According to PET-OMat-S (machine-learned potential), Ga2CuRu4Mn (P4/mmm) has a bulk modulus B of 209 GPa.
At the rVV10 level, C8H6IN (P-1) shows a bulk modulus B of 12 GPa.
According to CHGNet 0.3.0 (machine-learned potential), VPbNO2 (P4/mmm) has a bulk modulus B of 163 GPa.
According to MACE-MPA-0 (machine-learned potential), BaIrRhO6 (P-31c) has a bulk modulus B of 82 GPa.